Calculated properties

[DFT (r2SCAN)] intermetallic IrPdZnAl (P4mm), 193Ir Mössbauer spectroscopy: iridium quadrupole splitting Δ = 0.47 mm/s, electric field gradient Vzz at Ir = 3.06 ×10²¹ V/m², EFG asymmetry parameter η at the Ir site = 0.00
[DFT (r2SCAN)] intermetallic Cr2FeIr (Immm), 193Ir Mössbauer spectroscopy: iridium quadrupole splitting Δ = 0.87 mm/s, electric field gradient Vzz at Ir = 5.19 ×10²¹ V/m², EFG asymmetry parameter η at the Ir site = 0.74
[r2SCAN+rVV10] intermetallic Ba2AgAuBi2 (P-6m2), 197Au Mössbauer spectroscopy: gold quadrupole splitting Δ = 3.45 mm/s, electric field gradient Vzz at Au = 32.5 ×10²¹ V/m², EFG asymmetry parameter η at the Au site = 0.00
[DFT (r2SCAN)] intermetallic FeAuSn2 (P-3m1), 197Au Mössbauer spectroscopy: gold quadrupole splitting Δ = -2.31 mm/s, electric field gradient Vzz at Au = -21.7 ×10²¹ V/m², EFG asymmetry parameter η at the Au site = 0.10
[DFT (r2SCAN)] rubidium gold carbide (RbAuC2) (P4/mmm), 197Au Mössbauer spectroscopy: gold quadrupole splitting Δ = -10.74 mm/s, electric field gradient Vzz at Au = -101 ×10²¹ V/m², EFG asymmetry parameter η at the Au site = 0.00
[DFT (r2SCAN)] cesium copper gold hydride (Cs2CuAuH6) (I4/mmm), 197Au Mössbauer spectroscopy: gold quadrupole splitting Δ = 9.67 mm/s, electric field gradient Vzz at Au = 91.2 ×10²¹ V/m², EFG asymmetry parameter η at the Au site = 0.00
[DFT (r2SCAN)] intermetallic La6RhAu2 (P21/c), 197Au Mössbauer spectroscopy: gold quadrupole splitting Δ = 1.77 mm/s, electric field gradient Vzz at Au = 14.7 ×10²¹ V/m², EFG asymmetry parameter η at the Au site = 0.92
[DFT (r2SCAN)] intermetallic LaNiAu2 (Cmcm), 197Au Mössbauer spectroscopy: gold quadrupole splitting Δ = -0.77 mm/s, electric field gradient Vzz at Au = -7.12 ×10²¹ V/m², EFG asymmetry parameter η at the Au site = 0.35
[r2SCAN+rVV10] sodium copper gold bromide (Na2CuAuBr6) (P1), 197Au Mössbauer spectroscopy: gold quadrupole splitting Δ = -0.32 mm/s, electric field gradient Vzz at Au = -2.71 ×10²¹ V/m², EFG asymmetry parameter η at the Au site = 0.81
[DFT (r2SCAN)] Ca8Ir2Cu (Cm), 193Ir Mössbauer spectrum: iridium quadrupole splitting Δ = -1.58 mm/s, electric field gradient Vzz at Ir = -10.2 ×10²¹ V/m², EFG asymmetry parameter η at the Ir site = 0.13
[r2SCAN+rVV10] lanthanum iridium selenide (La4IrSe3) (Cmmm), 193Ir Mössbauer spectroscopy: iridium quadrupole splitting Δ = 7.23 mm/s, electric field gradient Vzz at Ir = 44.5 ×10²¹ V/m², EFG asymmetry parameter η at the Ir site = 0.57
[DFT (r2SCAN)] MgAu6Zn8 (R-3), 197Au Mössbauer spectrum: gold quadrupole splitting Δ = -1.10 mm/s, electric field gradient Vzz at Au = -10.2 ×10²¹ V/m², EFG asymmetry parameter η at the Au site = 0.33
[DFT (r2SCAN)] intermetallic Zr2Ta3Ir (P63/mmc), 193Ir Mössbauer spectroscopy: iridium quadrupole splitting Δ = -1.13 mm/s, electric field gradient Vzz at Ir = -7.36 ×10²¹ V/m², EFG asymmetry parameter η at the Ir site = 0.00
[DFT (r2SCAN)] intermetallic PtAg14Au (Amm2), 197Au Mössbauer spectroscopy: gold quadrupole splitting Δ = -1.46 mm/s, electric field gradient Vzz at Au = -13.8 ×10²¹ V/m², EFG asymmetry parameter η at the Au site = 0.01
[r2SCAN+rVV10] Fr3AuSe2 (R-3c), 197Au Mössbauer spectrum: gold quadrupole splitting Δ = -5.66 mm/s, electric field gradient Vzz at Au = -53.4 ×10²¹ V/m², EFG asymmetry parameter η at the Au site = 0.00
[DFT (r2SCAN)] SrCaAuSi3 (Fmmm), 197Au Mössbauer spectrum: gold quadrupole splitting Δ = 4.19 mm/s, electric field gradient Vzz at Au = 39.5 ×10²¹ V/m², EFG asymmetry parameter η at the Au site = 0.04
[r2SCAN+rVV10] strontium nickel iridium germanide (Sr2NiIrGe2) (Ibam), 193Ir Mössbauer spectroscopy: iridium quadrupole splitting Δ = -1.28 mm/s, electric field gradient Vzz at Ir = -8.20 ×10²¹ V/m², EFG asymmetry parameter η at the Ir site = 0.30
[DFT (r2SCAN)] Fe3Ir2Pt (P4/mmm), 193Ir Mössbauer spectrum: iridium quadrupole splitting Δ = 1.52 mm/s, electric field gradient Vzz at Ir = 9.83 ×10²¹ V/m², EFG asymmetry parameter η at the Ir site = 0.00
[DFT (r2SCAN)] AcPd3Au2 (P6/mmm), 197Au Mössbauer spectrum: gold quadrupole splitting Δ = -3.44 mm/s, electric field gradient Vzz at Au = -32.4 ×10²¹ V/m², EFG asymmetry parameter η at the Au site = 0.00
[r2SCAN+rVV10] CsAuSiS3 (C2/m), 197Au Mössbauer spectrum: gold quadrupole splitting Δ = -6.15 mm/s, electric field gradient Vzz at Au = -57.9 ×10²¹ V/m², EFG asymmetry parameter η at the Au site = 0.01
[DFT (r2SCAN)] MnAuAl (P63/mmc), 197Au Mössbauer spectrum: gold quadrupole splitting Δ = 2.11 mm/s, electric field gradient Vzz at Au = 19.8 ×10²¹ V/m², EFG asymmetry parameter η at the Au site = 0.18
[DFT (r2SCAN)] intermetallic Ir2HfGa (P4/mmm), 193Ir Mössbauer spectroscopy: iridium quadrupole splitting Δ = 2.97 mm/s, electric field gradient Vzz at Ir = 17.3 ×10²¹ V/m², EFG asymmetry parameter η at the Ir site = 0.84
[r2SCAN+rVV10] strontium iridium phosphide (Sr2IrP) (P21/m), 193Ir Mössbauer spectroscopy: iridium quadrupole splitting Δ = -8.19 mm/s, electric field gradient Vzz at Ir = -53.0 ×10²¹ V/m², EFG asymmetry parameter η at the Ir site = 0.10
[DFT (r2SCAN)] intermetallic Sr5Pd2Au2 (Cmce), 197Au Mössbauer spectroscopy: gold quadrupole splitting Δ = -0.17 mm/s, electric field gradient Vzz at Au = -1.60 ×10²¹ V/m², EFG asymmetry parameter η at the Au site = 0.21
[DFT (r2SCAN)] intermetallic La4IrSn (P21/m), 193Ir Mössbauer spectroscopy: iridium quadrupole splitting Δ = 3.35 mm/s, electric field gradient Vzz at Ir = 19.0 ×10²¹ V/m², EFG asymmetry parameter η at the Ir site = 0.96
[DFT (r2SCAN)] ordered Zr2.5Ti0.5Au (P-4m2), 197Au Mössbauer spectroscopy: gold quadrupole splitting Δ = -0.17 mm/s, electric field gradient Vzz at Au = -1.61 ×10²¹ V/m², EFG asymmetry parameter η at the Au site = 0.20
[DFT (r2SCAN)] Zr3Rh2AuZn3 (P-62m), 197Au Mössbauer spectrum: gold quadrupole splitting Δ = 2.25 mm/s, electric field gradient Vzz at Au = 21.2 ×10²¹ V/m², EFG asymmetry parameter η at the Au site = 0.00
[DFT (r2SCAN)] intermetallic NbIrZn2 (Pmmn), 193Ir Mössbauer spectroscopy: iridium quadrupole splitting Δ = -2.90 mm/s, electric field gradient Vzz at Ir = -18.4 ×10²¹ V/m², EFG asymmetry parameter η at the Ir site = 0.33
[DFT (r2SCAN)] intermetallic TiAuGa2 (Cmcm), 197Au Mössbauer spectroscopy: gold quadrupole splitting Δ = -1.35 mm/s, electric field gradient Vzz at Au = -12.5 ×10²¹ V/m², EFG asymmetry parameter η at the Au site = 0.29
[DFT (r2SCAN)] intermetallic Zr3CuAu2Al3 (P-62m), 197Au Mössbauer spectroscopy: gold quadrupole splitting Δ = -2.16 mm/s, electric field gradient Vzz at Au = -20.4 ×10²¹ V/m², EFG asymmetry parameter η at the Au site = 0.00
[DFT (r2SCAN)] gold vanadium oxide (AuV2O6) (Ibam), 197Au Mössbauer spectroscopy: gold quadrupole splitting Δ = 1.62 mm/s, electric field gradient Vzz at Au = 15.2 ×10²¹ V/m², EFG asymmetry parameter η at the Au site = 0.16
[DFT (r2SCAN)] intermetallic Mg2Pt5Au (Pbam), 197Au Mössbauer spectroscopy: gold quadrupole splitting Δ = -1.32 mm/s, electric field gradient Vzz at Au = -12.4 ×10²¹ V/m², EFG asymmetry parameter η at the Au site = 0.08